Simulation summary

crystal; space group; case; method; remark; result
VTiSeTe3; #156; -; HISS; -; largest single-site spin moment (m_max) 1.605 μ_B
NbBa2O4; #139; -; DFT-PBEsol; -; lowest q = 0 optical phonon frequency ν_opt (minus sign if imaginary) 90.76 cm⁻¹
PdSrP; #109; -0.5% uniaxial strain along [100]; DFT-PBEsol; -; V/N 21.0 Å³/atom
AlNbO4; I41md; +1.5% shear strain between [001] and [100]; MACE-MPA-0 (machine-learned potential); -; lowest q = 0 optical phonon frequency ν_opt (minus sign if imaginary) 114.9 cm⁻¹
MoTiC2; #160; -; mBEEF; -; density of states N(E) averaged over approximately EF ± 0.2 eV 0.048 states/eV per atom
La2Zn; #123; -; DFT-HSE06; -; calculated band gap Eg 0.00 eV
BiYOS2; #46; -; r2SCAN0; doubtful: it includes the strain energy of another functional's geometry; mixing energy relative to Bi2OS2 and Y2OS2 in the Ibam structure -3.083 meV/atom
Zn3Mg3SiO8; #12; -; DFT-HSE06; -; calculated minimum vertical band gap 4.135 eV
HgSb2Se2Cl2; #12; +2.4% biaxial strain in the (001) plane; DFT-PBEsol; -; lowest q = 0 optical phonon frequency ν_opt (minus sign if imaginary) 15.86 cm⁻¹
AlSiP; #160; +2.25% biaxial strain in the (11-20) plane, other dimensions held; DFT-r2SCAN; -; "strain energy per atom 13.97 meV/atom; mean in-plane stress (negative in compression) 4.657 GPa"
SnCaNa2Br6; #146; -; vdW-DF; doubtful; mh* (harmonic average over directions) 2.610 m0
Al4CuIr2Mo; #99; -; HISS; -; magnetic moment per atom 0.21 Bohr magnetons per atom